DFT results

* In4Ga2P3Sb3 (Cm), +1.6% biaxial strain in the (001) plane: PBEsol0 (remark: doubtful: the step to a band edge, which was taken from another method's bands, may not hold here) computed band gap 0.00 eV
* In<sub>2</sub>GaAlSb<sub>4</sub> (R3m, no. 160), +3% biaxial (0001) strain at constant perpendicular cell length: PBEsol nearest-neighbor distance averaged over all atoms 2.747 Å, minimum first-shell coordination distance d<sub>min</sub> of In 2.838 Å, d<sub>max</sub> from In to its first coordination shell 2.858 Å